| Compound | Symmetry | Case | Functional | Calculated band gap [eV] |
|---|---|---|---|---|
| tungsten molybdenum oxide (W3MoO12) | I4mm, No. 107 | under 3 GPa | r2SCAN meta-GGA | 0.71 |